At the DFT-HSE06 level, neutral antisite copper on the selenium sublattice in Cu2Sr2SSeF2 in P4mm (32 atoms per supercell) (remark: doubtful) shows a calculated widest gap in the density of states around EF of 1.460 eV and a net spin magnetic moment per cell of 1 μB.
At the DFT-PBEsol level, Pt4Cu3 in I4/mmm shows a K0 of 233 GPa.
At the HSE12 level, the Zn2HgS3 (010) surface in Cmc21 (10.2 Å slab) shows a calculated energy gap of 2.36 eV.
According to DFT (LDA), a (110) slab of AlAg2Ti (film thickness ~8 Å) (remark: doubtful) has a density of states within about 0.2 eV of the Fermi energy of 0.983 states/eV per atom and a DOS spin polarization near EF of 3.09 %.
According to DFT-PBEsol, ruthenium on the bismuth site in Bi2O2Te in I4/mmm (sublattice concentration 1/10) has an a of 3.922 angstrom, a c of 12.86 angstrom, an average distance from the impurity site to the 4 nearest atoms of 2.563 angstrom and a change in average atomic volume of -0.459 %.
At the HSE12s level, tin on the titanium site in TiS in P-6m2 (sublattice concentration 1/18) shows a density of states within about 0.4 eV of the Fermi energy of 0.186 states/eV per atom.
At the DFT (LDA) level, the InHf5 (10-10) surface in P-62m (18.8 Å slab) shows a density of states within about 0.2 eV of the Fermi energy of 1.007 states/eV per atom.
At the EAM (force field) level, the AlCu5Co (100) surface in I4mm (3.9 Å slab) shows a surface energy γ of 1.78 J m⁻².
At the SG4 level, Cs3RbSc4S8 in R3m (remark: doubtful) shows a harmonic average of the effective mass of holes over crystal directions of 0.555 m_0.
At the B3PW91 level, Na2AlScTe4 in P2/m shows a calculated energy gap of 0.96 eV.
At the DFT-r2SCAN level, gold on the magnesium site in B8 MgTe (sublattice concentration 1/24) shows an a of 4.208 angstrom, a c of 6.858 angstrom, an average distance from the impurity site to the 6 nearest atoms of 2.987 angstrom and a change in average atomic volume of -0.075 %.
According to r2SCAN+SOC, neutral interstitial ruthenium in RuLa2Si in R3m (relative to the pure elements, supercell of 28 atoms) (remark: doubtful: it includes the strain energy of another functional's geometry) has a formation enthalpy of -0.10 eV.
At the r2SCAN+rVV10 level, a neutral arsenic vacancy in PbRbAs in P63mc (relative to the pure elements, supercell of 24 atoms) (remark: doubtful: the cell, or its vacuum, may be too small for this result) shows a formation enthalpy of 1.79 eV.
At the mBEEF level, the Sr2GeNAs (010) surface in P21/m (7.9 Å slab) shows a calculated lowest direct band-gap energy E_dir of 0.775 eV.
According to DFT-r2SCAN, the AgPdSrAs2 (100) surface in P4/nmm (8.8 Å slab) has a density of states within about 0.2 eV of the Fermi energy of 0.334 states/eV per atom.
According to DFT-r2SCAN, NiDy2BaO5 in Immm has a net spin moment of 1.33 μB per atom.